Calculations on a Sb-substituted Si dangling-bond center (two C and one N back-bond neighbors) near the interface of nitrided SiO2 with the (11-20) face of 4H-SiC (interface 2, 0.7 Å inside the 4H-SiC) with hybrid DFT (HSE06) (remark: one site in one model; not checked against measurements) yield a passivation reaction energy (negative if exothermic) exchanging atoms with rhombohedral Sb and Si (Fermi level at mid-gap of 4H-SiC) of 0.38 eV.